{"formula": "AuC2K", "sg": "#123", "xc": "optPBE-vdW", "volume [Å³/atom]": 23.8}